First-principles data

[one-shot HSE06 on r²SCAN+rVV10 orbitals and geometries] M-phase (P21/c) ZrO2 (001) film with 2 layers of metal ions and vacuum on both sides, without adsorbed species (remark: not checked against measurements; it may have no barrier to the lower form; only metastable; the k-mesh can miss a band edge): ionisation potential averaged over the two faces = 7.91 eV, electron affinity χ (two-surface average) = 2.90 eV, computed band-gap energy (counting any surface states) = 5.01 eV
[r²SCAN+rVV10] freestanding (011)-oriented HfO2 thin film 6 cation layers thick, cut from the ferroelectric orthorhombic Pca2_1 phase, polarization along c, per 37 Å² cell: 3 H2O on each side, 1 H⁺ removed from the positive side and added to the negative side (remark: the same calculation in HSE06 missed its lab check; some molecules are loosely bound and turn easily; sensitive to the arrangement of H; the k-mesh can miss a band edge): bulk-referenced ionization potential of the positively polarized surface = 6.49 eV, IP (bulk VBM, P⁻ surface) = 6.70 eV
[r²SCAN+rVV10] a free-standing (-101) film of 8 cation layers cut from monoclinic (P21/c) Hf0.5Zr0.5O2, Hf and Zr in alternate planes, with 3 NH3 taken up on each face per 35 Å² cell (remark: not checked against measurements; some molecules are loosely bound and turn easily; sensitive to the arrangement of H; the k-mesh can miss a band edge): ionisation potential averaged over the two faces = 4.75 eV, electron affinity χ (two-surface average) = 0.64 eV, computed band-gap energy (counting any surface states) = 4.11 eV